α-cristobalite SiO2(101) with 4.9 single silanols per nm², etch step (*NH)2(*O)SiF + HF(g) + HF(g) → (*NH)(*O)SiF2···*NH2 + HF(g) (HF adding across the Si-N back bond, with a second HF as the proton's relay; NH in place of two of the site's O neighbours), 1.63 nm² cell by RPBE//r²SCAN+rVV10 (remark: r2SCAN+rVV10 missed its lab check on barriers; a higher saddle may lie on the way; the saddle covers only a later part of the step) -> activation barrier relative to the adsorbed state 0.43 eV, transition state energy with respect to the separated reactants -0.08 eV
Si(001)-(2×1):Cl with rebonded SB steps, reaction GeH4(g) + Cl* → H* + GeH3Cl(g) (exchange with a surface group; the two bonds swap partners) at a surface Si atom that is rebonded to a step, slab model with a 4.73 nm² lateral cell by ωB97M-V//r²SCAN+rVV10 with a CCSD(T) cluster correction (remark: not checked against measurements) -> activation barrier relative to the adsorbed state 1.84 eV, E$_{TS}$ relative to separated reactants 1.51 eV, reverse barrier height with respect to the products in their adsorbed state 1.56 eV, overall barrier height, largest energy difference between any state and a later, higher one, counting desorption 1.84 eV